First-principles data

HSE06 hybrid DFT gives the (1 1 0) surface of cubic Sc2RuIr (space group Fm-3m) (9.0 Å thick film) a calculated band gap of 0.0 eV.